{"compound": "TaW6Co", "space_group": "P4/mmm, #123", "method": "rev-vdW-DF2", "remark": "doubtful: it includes the strain energy of another functional's geometry", "E_f [eV per atom]": 0.10}
{"compound": "C10H8BI2N2", "space_group": "P-1, #2", "method": "rVV10", "K0 [GPa]": 13}
{"compound": "CdMg4SeTe4", "space_group": "Imm2", "method": "r2SCAN meta-GGA", "me* [m₀]": 0.21}
{"compound": "Ge2H8N2", "space_group": "P21/c, #14", "method": "rVV10", "theoretical minimum vertical band gap [eV]": 2.775}
{"compound": "BaCuSO", "space_group": "Pmmm", "system": "-1.5% uniaxial strain along [001]", "method": "MACE-MPA-0 (machine-learned potential)", "cell volume per atom [Å³/atom]": 20.7}
{"compound": "K4Na2SbBi", "space_group": "P-6m2, #187", "system": "-1.2% strain applied along the [1-100] axis", "method": "DFT (PBEsol)", "theoretical energy band gap [eV]": 0.19}
{"compound": "SrCaPb2Te4", "space_group": "Imma", "system": "Imma order with 62% unlike pairs", "method": "DFT (PBEsol)", "me* [m₀]": 0.14}
{"compound": "Cu2Al3", "space_group": "P-3m1, #164", "system": "+1.6% strain applied along the [1-100] axis", "method": "EAM (force field)", "cell volume per atom [Å³/atom]": 13.8}
{"compound": "Sn3Bi6Te11Se", "space_group": "Cm", "method": "r2SCAN+rVV10", "E_f [eV per atom]": -0.28}
{"compound": "CuGeBi2", "space_group": "I-42d, #122", "method": "DFT (PBEsol)", "E_f [eV per atom]": 0.29}
{"compound": "IrPtAg2Al4", "space_group": "P4mm, #99", "method": "r2SCAN+SOC", "average DOS within approximately ±0.2 eV of the Fermi level [states/eV per atom]": 0.273}
{"compound": "Mg2HgZnS4", "space_group": "R3m", "system": "R3m order with 10% unlike pairs", "method": "r2SCAN meta-GGA", "energy relative to the R3m ordering with 20% unlike pairs [meV atom⁻¹]": -0.181}